Calculated properties

SnGe$_{4}$Si in Imm2, #44, under biaxial strain of -2% in the (001) plane
functional: DFT (PBE)
mean atomic volume: 25 Å³ per atom

AgInSb$_{2}$ in P-6m2, #187
functional: DFT-LDA
remark: without LO-TO splitting
ω$_{max}$(Γ): 151 cm⁻¹

LaSO in Cmce
functional: vdW-DF2
calculated min. direct gap: 2.118 eV

Cd$_{3}$Hg$_{2}$Zn$_{2}$Te$_{7}$ in R3m, #160, under biaxial strain of +0.75% in the (0001) plane
functional: PW91
mean atomic volume: 34 Å³ per atom

InAlSb2 in P-4m2, -1% biaxial strain in the (110) plane
functional: revTPSS
remark: doubtful
average electron effective mass: 0.06 m₀

Sb$_{2}$S$_{3}$ in C2/m, #12, under biaxial strain of +1.5% in the (001) plane
functional: PBE+rVV10L
calculated min. direct gap: 0.665 eV
experiment: unstrained Sb2S3 (Pnma): smallest direct gap 1.72 eV (single crystal, optical absorption)

Si5C3Ge2 in Imm2, +2% uniaxial strain along [001]
functional: DFT (PBE)
mean atomic volume: 14 Å³ per atom

Cd$_{7}$ZnSe$_{8}$ in P3m1, #156
functional: Stillinger-Weber (force field)
compression modulus: 55 GPa

TaAs in P6$_{3}$/mmc, #194
functional: PET-OMat-S (machine-learned potential)
VRH shear modulus G: 100.5 GPa
Hill-averaged Young's modulus: 250.9 GPa
energy relative to the I41md phase: 111.4 meV per atom
Poisson's ratio (Hill): 0.248
polycrystalline longitudinal elastic wave velocity v$_{l}$: 4.977 km s⁻¹
transverse elastic wave velocity in the polycrystal: 2.880 km s⁻¹

hcp Ag in P63/mmc, started as hcp
functional: EAM (force field)
energy relative to the P63/mmc phase: 0.20 meV per atom

Hf$_{2}$VWMn$_{4}$ in R-3m, #166
functional: PET-OMat-S (machine-learned potential)
elastic tensor component C$_{44}$: 101.4 GPa
Poisson's ratio (Hill): 0.326
polycrystalline longitudinal elastic wave velocity v$_{l}$: 4.949 km s⁻¹
transverse elastic wave velocity in the polycrystal: 2.516 km s⁻¹
elastic Debye temperature θ$_{D}$: 347.6 K

HfSnS$_{2}$Se$_{2}$ in P2/m, #10, under biaxial strain of +3% in the (100) plane, other dimensions fixed
functional: PBE+D3(BJ)
strain energy: 16.49 meV per atom
mean biaxial stress (tension positive): 3.602 GPa

NaInF4 in R-3m
functional: DFT (PBEsol)
mean atomic volume: 13 Å³ per atom

SiGe in P-6m2, #187, under biaxial strain of -1.5% in the (10-10) plane
functional: MS2
calculated min. direct gap: 0.857 eV

GaLuO$_{3}$ in R3, #146, using the GaScO$_{3}$ cell parameters
functional: DFT (PBEsol)
mean nearest-neighbour distance: 1.963 Å

Rb$_{2}$NaAgTi$_{2}$O$_{6}$ in C2, #5, [001]–[010] shear strain: +6.75%
functional: r2SCAN meta-GGA
mean nearest-neighbour distance: 2.084 Å
shortest bond length from O to its first coordination sphere: 1.758 Å
longest center-to-vertex distance in the O coordination polyhedron: 1.998 Å

HfTa2O6 in P-3m1
functional: DFT (PBE)
average DOS within approximately ±0.2 eV of the Fermi level: 0.269 states/eV per atom

Cu2ScGaO4 in P-3m1
functional: DFT (PBE)
compression modulus: 138 GPa

HfNb$_{2}$CN$_{2}$ in P3m1, #156
functional: SevenNet-0 (machine-learned potential)
compression modulus: 312 GPa

CoPdNi$_{2}$ in R3m, #160
functional: EAM (force field)
VRH shear modulus G: 60.04 GPa
Hill-averaged Young's modulus: 160.2 GPa
elastic tensor component C$_{11}$: 259.6 GPa
elastic tensor component C$_{12}$: 119.9 GPa
elastic tensor component C$_{13}$: 102.8 GPa
elastic tensor component C$_{33}$: 279.1 GPa

Zr$_{5}$SiN$_{8}$ in R-3m, #166
functional: PET-MAD-S 1.6 (machine-learned potential)
elastic tensor component C$_{44}$: 59.02 GPa
Poisson's ratio (Hill): 0.320
polycrystalline longitudinal elastic wave velocity v$_{l}$: 7.597 km s⁻¹
transverse elastic wave velocity in the polycrystal: 3.906 km s⁻¹
elastic Debye temperature θ$_{D}$: 558.4 K

Ta$_{5}$MoC$_{3}$N$_{3}$ in P3m1, #156, [11-20] axis strained uniaxially by +1%
functional: PET-OMat-S (machine-learned potential)
strain energy: 1.526 meV per atom
uniaxial stress (tension positive): 4.396 GPa

Ni3Zn3Ge2 in Pm, +1% biaxial strain in the (001) plane
functional: PET-OMat-S (machine-learned potential)
mean atomic volume: 13 Å³ per atom

VTa$_{2}$N$_{3}$ in P-6m2, #187
functional: DFT-LDA
remark: doubtful
average DOS within approximately ±0.2 eV of the Fermi level: 0.085 states/eV per atom